First-principles data

When Zn2CdMgS4 (P-42m) is calculated with DFT (PBEsol), the lowest optical phonon at the zone centre (negative if imaginary) is 67.85 cm⁻¹, the mean electronic relative permittivity is 5.612, the long-wavelength refractive index (mean over directions) is 2.369 and the birefringence (extraordinary less ordinary index) is 0.002.
When Sr3Ti2SnO9 (P-3m1) (-2.4% uniaxial strain along [11-20]) is calculated with DFT (PBEsol), the lowest optical phonon at the zone centre (negative if imaginary) is -54.34 cm⁻¹, the mean electronic relative permittivity is 5.325 and the long-wavelength refractive index (mean over directions) is 2.308.
We ran r2SCAN meta-GGA on TiNbGe (I4/mmm) and found that its lowest optical phonon at the zone centre (negative if imaginary) is 117.7 cm⁻¹.
We ran DFT (PBEsol) on AuLaO (P4/nmm) and found that its lowest optical phonon at the zone centre (negative if imaginary) is 46.24 cm⁻¹, its mean lattice thermal conductivity at 300 K is 2.359 W/(m K), its lattice thermal conductivity across the c axis at 300 K is 3.215 W/(m K), its lattice thermal conductivity along the c axis at 300 K is 0.645 W/(m K) and its mean lattice thermal conductivity at 300 K with a single isotope of each element is 2.366 W/(m K).